First-principles data

Bi2S3Sb2Te3 in Cm, no. 8 by PBE+D3(BJ) → ΔHf -0.26 eV atom⁻¹
rubidium hexachloroplumbate(IV) in Fm-3m, no. 225, gallium at the lead position (Ga_{Pb}), 1 of 4 replaced by DFT-r2SCAN → total magnetic moment per cell 0.998 μB
dipotassium sulfide in Fm-3m, no. 225, chlorine at the sulfur position (Cl_{S}), 1 of 8 replaced by DFT-PBE → theoretical maximum gap around the Fermi energy 1.997 eV, theoretical energy gap between occupied and unoccupied states 0.000 eV
GeN4Si2 in P1, no. 1, indium at the germanium position (In_{Ge}) (site 2 of 4), 1 of 4 replaced by DFT-PBE (remark: doubtful: the moment doesn't fit the electron count, so bands are partly filled on this k-mesh) → total magnetic moment per cell 0.557 μB, maximum atom-resolved spin moment 0.166 μB
ordered GaP0.5Sb0.5 in Pm, no. 6 by HSE06@PBE → theoretical bandgap 0.92 eV
IrSi2Ti(010) in Pmc21, no. 26, 9.3 Å thick by DFT-PBEsol → surface energy per unit area 1.84 J/m2
Nb4C3N2 in C2/m by PET-OMAD-S (machine-learned potential) → shear modulus (VRH average) 157.6 GPa, VRH Young's modulus 384.5 GPa, maximum zone-centre phonon frequency ω_max of the modelled cell 724.7 cm⁻¹, Nb4N5–Nb4C5 mixing energy (I4/m endmembers as reference) 8.647 meV/atom
PbSe3Sn2(11-20) in P-3m1, no. 164, 4.2 Å thick by DFT-HSE06 → theoretical Eg (direct) 1.941 eV
TiSiO4 in C2/m, neutral Ti vacancy, 36-atom cell by DFT-r2SCAN → total magnetic moment per cell 2 μB, maximum atom-resolved spin moment 0.859 μB
platinum(001), 9.9 Å thick by DFT (LDA) → work function Φ 6.08 eV; vs experiment: Pt (fcc (A1), Fm-3m): work function = 5.3 eV (thermionic)
zinc metasilicate in Imm2, no. 44 by DFT-PBE → bulk modulus K 194 GPa; vs experiment: ZnSiO3 (clinopyroxene P21/c): bulk modulus = 68 GPa (high-pressure phase)
InGa2Al3N6 in Pm, neutral Al vacancy (site 2 of 3), 24-atom cell by DFT-r2SCAN → theoretical maximum gap around the Fermi energy 0.609 eV, theoretical energy gap between occupied and unoccupied states 0.239 eV
Al2Ru in Fm-3m, (311) surface, 12.2 Å film by DFT (LDA) → surface energy per unit area 2.12 J/m2
B2 ruthenium monoaluminide in Pm-3m, no. 221, neutral carbon in an interstitial position (C_{i}), 32-atom host supercell by DFT-r2SCAN → displacement d_max of the most displaced host atom 0.429 angstrom
GaAl2P3 in Imm2, (010) surface, 11.6 Å film by DFT-PBEsol → IP 5.55 eV
GeSiC2 in P-4m2, In substituting for Ge, 1 in 8 by DFT-PBE → unit cell dimension a 3.200 angstrom, c 4.546 angstrom, mean distance between the dopant and its 4 nearest neighbours 2.164 angstrom, volume change per atom 2.036 %
C3Hf2Ti in P-3m1, no. 164, neutral carbon self-interstitial (C_{i}), 24-atom host supercell, chemical potentials taken from the elemental phases by PET-MAD-S 1.6 (machine-learned potential) → formation energy 2.73 eV
AlAs3Ga2, film, in (11-20) orientation,, around 8 Å thick, {110} surface in the parent cubic setting, substitutional N on the outermost As sites by DFT-PBEsol → avg. NN distance rNN 1.967 angstrom, thickness d from the bottommost to the topmost atom 4.933 angstrom, nearest-neighbor distance between a substituted site and the rest of the film 1.742 angstrom
ordered Ba0.75Sr0.25Te in Pm-3m, no. 221 by DFT-PBEsol → static dielectric constant ε0 13.3
AsHO5Zn2 in P-1, no. 2 by HSE06+D3(BJ) → theoretical maximum gap around the Fermi energy 4.467 eV, theoretical energy gap between occupied and unoccupied states 4.467 eV
distrontium nitride in R-3m, no. 166 by PET-OMAD-S (machine-learned potential) → V/N 30.5 Å³ per atom
PtSeTe in Cm, no. 8, bismuth at the tellurium position (Bi_{Te}) (site 1 of 3), 1 of 9 replaced by DFT-r2SCAN → density of electronic states g(E) within roughly 0.4 eV on either side of the Fermi level 0.301 states/eV per atom
K3Nb2O9Ta in Cm, no. 8 by DFT-r2SCAN → unit cell dimension a 5.689 angstrom, b lattice parameter 5.677 angstrom, c 11.99 angstrom, conventional unit-cell parameter β 90.10 deg
Ti4O5 in I4/m, (100) surface, 9.9 Å film by r2SCAN+D3(BJ)-ATM → density of electronic states g(E) within roughly 0.2 eV on either side of the Fermi level 0.294 states/eV per atom